Calculated properties

Within DFT-LDA, 1L-NbOCl2 in the NbOI2-type phase (in a form with the cell's two metals shifted opposite ways, on its own relaxed lattice) (remark: not checked against measurements) is found to have a total energy with respect to the polar structure of 1.57 meV per 8-atom cell.